DFT results

Compound; Functional; Remark; Result
amorphous Hf62Si38 oxynitride with 37% N; r²SCAN+rVV10; a learned potential made the glass; "harmonic heat capacity (100 K) 0.124 J/(g K); harmonic heat capacity (150 K) 0.186 J/(g K); harmonic heat capacity (200 K) 0.238 J/(g K); harmonic heat capacity (250 K) 0.279 J/(g K); harmonic heat capacity (300 K) 0.312 J/(g K); harmonic heat capacity (400 K) 0.358 J/(g K)"
a-Co₈₉P₁₁; r2SCAN; "a learned potential made the glass; some cells are partly ordered"; "harmonic heat capacity (100 K) 0.238 J/(g K); harmonic heat capacity (150 K) 0.323 J/(g K); harmonic heat capacity (200 K) 0.368 J/(g K); harmonic heat capacity (250 K) 0.393 J/(g K); harmonic heat capacity (300 K) 0.408 J/(g K); harmonic heat capacity (400 K) 0.424 J/(g K)"
amorphous Zr58Hf15Sc14Ta13 oxide; r²SCAN+rVV10; a learned potential made the glass; "harmonic heat capacity (100 K) 0.156 J/(g K); harmonic heat capacity (150 K) 0.243 J/(g K); harmonic heat capacity (200 K) 0.312 J/(g K); harmonic heat capacity (250 K) 0.362 J/(g K); harmonic heat capacity (300 K) 0.399 J/(g K); harmonic heat capacity (400 K) 0.445 J/(g K)"
amorphous Sb21Ag15Te56Se8; r²SCAN+rVV10; a learned potential made the glass; "harmonic heat capacity (500 K) 0.207 J/(g K); harmonic heat capacity (600 K) 0.208 J/(g K)"
non-crystalline Si₀.₈₁Al₀.₁₉O₀.₇₆N₀.₇₆; r²SCAN+rVV10; a learned potential made the glass; "harmonic heat capacity (100 K) 0.202 J/(g K); harmonic heat capacity (150 K) 0.357 J/(g K); harmonic heat capacity (200 K) 0.496 J/(g K); harmonic heat capacity (250 K) 0.616 J/(g K); harmonic heat capacity (300 K) 0.717 J/(g K); harmonic heat capacity (400 K) 0.869 J/(g K)"
non-crystalline W₇₄N₂₁Al₅; r2SCAN; a learned potential made the glass; "harmonic heat capacity (100 K) 0.0999 J/(g K); harmonic heat capacity (150 K) 0.124 J/(g K); harmonic heat capacity (200 K) 0.139 J/(g K); harmonic heat capacity (250 K) 0.149 J/(g K); harmonic heat capacity (300 K) 0.155 J/(g K); harmonic heat capacity (400 K) 0.164 J/(g K)"
non-crystalline B₇₇C₁₂N₅Si₆ (density 1.938 g/cm³); r²SCAN+rVV10; a learned potential made the glass; "harmonic heat capacity (500 K) 1.55 J/(g K); harmonic heat capacity (600 K) 1.68 J/(g K)"
non-crystalline Ge₃₆Se₃₂Te₃₂; r²SCAN+rVV10; a learned potential made the glass; "harmonic heat capacity (100 K) 0.197 J/(g K); harmonic heat capacity (150 K) 0.230 J/(g K); harmonic heat capacity (200 K) 0.246 J/(g K); harmonic heat capacity (250 K) 0.254 J/(g K); harmonic heat capacity (300 K) 0.259 J/(g K); harmonic heat capacity (400 K) 0.264 J/(g K)"
a-Fe₆₁B₂₀Hf₁₉; r2SCAN; a learned potential made the glass; "harmonic heat capacity (100 K) 0.174 J/(g K); harmonic heat capacity (150 K) 0.235 J/(g K); harmonic heat capacity (200 K) 0.272 J/(g K); harmonic heat capacity (250 K) 0.295 J/(g K); harmonic heat capacity (300 K) 0.310 J/(g K); harmonic heat capacity (400 K) 0.328 J/(g K)"
a-Zr₆₇Ti₃₃; r2SCAN; "a learned potential made the glass; some cells are partly ordered"; "harmonic heat capacity (100 K) 0.228 J/(g K); harmonic heat capacity (150 K) 0.274 J/(g K); harmonic heat capacity (200 K) 0.294 J/(g K); harmonic heat capacity (250 K) 0.304 J/(g K); harmonic heat capacity (300 K) 0.310 J/(g K); harmonic heat capacity (400 K) 0.316 J/(g K)"
non-crystalline Si₀.₉₅Al₀.₀₅O₀.₇₅N₀.₈₂; r²SCAN+rVV10; a learned potential made the glass; "harmonic heat capacity (100 K) 0.195 J/(g K); harmonic heat capacity (150 K) 0.348 J/(g K); harmonic heat capacity (200 K) 0.485 J/(g K); harmonic heat capacity (250 K) 0.605 J/(g K); harmonic heat capacity (300 K) 0.706 J/(g K); harmonic heat capacity (400 K) 0.860 J/(g K)"